Computed values

[DFT-PBE] ordered Hg0.5Zn0.5Te (R3m), +3.6% biaxial strain in the (11-20) plane: strain energy E_s = 17.55 meV/atom, mean in-plane stress σ_∥ (positive = tensile) = 2.330 GPa
[PW91] ZrSnSi2O8 (Immm), -3% biaxial strain in the (001) plane (remark: doubtful: it includes the strain energy of another functional's geometry): strain energy E_s = 64.98 meV/atom